According to r2SCAN, a neutral aluminum-on-zirconium antisite (site 2 of 2) in hexagonal Zr4AlC2Sb in P-6m2 (vs. pure elements, 32 atoms/cell) has a defect formation enthalpy ΔHf of 2.47 eV.
According to r2SCAN, the neutral gallium vacancy (3-fold site) in trigonal Sr2Au3Ga6 in P31m (vs. pure elements, 33 atoms/cell) has a defect formation enthalpy ΔHf of 1.13 eV.
According to r2SCAN+SOC, a neutral Ca-on-La antisite in Ca2LaAlN in P4/mmm (30-atom cell, from the pure elements) has a defect formation enthalpy ΔHf of 0.60 eV.
According to LDA, a neutral Co-on-Al antisite (next to 6 Al, 4 Cu and 1 Rh) in RhCoCu2Al6 in P3m1 (30-atom cell, from the pure elements) (remark: doubtful: it includes the strain energy of another functional's geometry) has a defect formation enthalpy ΔHf of 1.73 eV.